Within optB88-vdW, InScO3(001) (C2/m) (film 6.6 angstroms in thickness) is found to have an electron affinity of 4.2 eV.
Within DFT (r2SCAN), the (001) surface of YbTe (Fm-3m) (6.2 Å film) is found to have an electron affinity of 3.0 eV.
A Ge(B) center (next to 4 N) in B4N3As (Pmm2) (25% Ge doping) was studied in DFT (r2SCAN), where its electronic density of states near the Fermi level (within about 0.4 eV) equals 0.104 states/eV per atom.
N substituting for O (next to 1 Si and 1 Ti) in TiSiO4 (P321) (12.5% N) was studied in PBEsol+U, where its total spin moment per cell equals 1 Bohr magnetons and its maximum local spin moment equals 0.811 Bohr magnetons.
Within DFT (PBE), Ni2Cu5(100) (C2/m) (film 8.2 angstroms in thickness) is found to have a vacuum work function of 4.6 eV.
ordered Sc0.75Al0.125In0.125N (Pm) was studied in DFT (PBE), where its atomic volume equals 11 Å³/atom.
Within DFT (PBEsol), a neutral Te vacancy (next to 3 Ge and 3 Sc) in a sheet of GeBiScTe4 (28-atom cell) (remark: doubtful) is found to have an electron affinity of 4.6 eV.
A Ti(V) center in VWN2 (Pmm2) (1 out of 8) was studied in DFT (r2SCAN), where its ΔE_sub equals -1.5 eV.
Within DFT (PBE), Ag5PS4ICl (Pm) is found to have a computed bandgap energy of 1.2 eV.
YAlSc4In2N8 (C2/m) was studied in DFT (r2SCAN), where its E_f equals -1.4 eV/atom.
Mg4CdSe5 (R3m) was studied in DFT (PBE), where its effective mass of electrons equals 0.17 m_e.
Within DFT (PBEsol), Al3In3SbAs4P (Cm) is found to have an atomic volume of 26 Å³/atom.
Within AM05, δ′-NbN(10-10) (film 10.3 angstroms in thickness) (remark: doubtful: it includes the strain energy of another functional's geometry) is found to have a surface energy of 2.5 J m⁻².
Within hybrid DFT (HSE06), a sheet of InGaSeTe is found to have a computed maximum gap around the Fermi energy of 2.234 eV and a computed energy of the lowest unoccupied state relative to the highest occupied state of 2.234 eV.
A neutral Ni(Si) center (next to 1 Co and 3 Ni) in CoNi2Si6 (P-3m1) (36-atom cell, μi = μi(pure element)) was studied in DFT (PBE) (remark: doubtful: it includes the strain energy of another functional's geometry), where its E_f equals 0.2 eV.
Within PBEsol+U, Ba2CuO3(001) (Immm) (film 19.4 angstroms in thickness) is found to have a vacuum work function of 1.7 eV.
Within DFT (PBEsol), ordered Zr0.5Ti0.5N(110) (P4/mmm) (film 8.8 angstroms in thickness) is found to have a surface energy of 1.5 J m⁻².
Within MACE-MPA-0+D3(BJ) (machine-learned potential), a neutral In vacancy (site 1 of 2) in InTe (R3m) (under +1.2% of biaxial strain in the (0001) plane, 28-atom cell, In-rich) is found to have an E_f of 1.5 eV.
TlBiS2(11-20) (R-3m) (film 6.1 angstroms in thickness) was studied in DFT (PBEsol), where its vacuum work function equals 4.2 eV.
Within SevenNet-0 (machine-learned potential), Heusler VMn2Al(110) (Fm-3m) (film 4.1 angstroms in thickness) is found to have a surface energy of 2.4 J m⁻².
A neutral v(P) center (site 1 of 3) in ordered In0.5Al0.5P0.5As0.5 (Pm) (supercell of 24 atoms) was studied in DFT (PBEsol) (remark: doubtful: the moment doesn't fit the electron count, so bands are partly filled on this k-mesh), where its total spin moment per cell equals 0.630 Bohr magnetons and its maximum local spin moment equals 0.041 Bohr magnetons.
Within DFT (PBEsol), the (001) surface of MoCrSi2 (P21) (14.1 Å film) is found to have a computed bandgap energy of 0.0 eV.
CuAl2O4 spinel was studied in DFT (PBE), where its total magnetic moment per atom equals 0.1 μ_B/atom.
Within DFT (PBE), Ge2CSi7 (P1) is found to have an atomic volume of 19 Å³/atom.